Within PBEsol, intermetallic SrPd₅Ga₂ (Immm) (-1.2% biaxial strain parallel to (100)) is found to have an atomic volume of 17.3 Å3/atom. Within PET-MAD-S 1.6 (machine-learned potential), AsSbSeTe₂ (C2) (pressurized to 3 GPa) is found to have an atomic volume of 28.2 Å3/atom.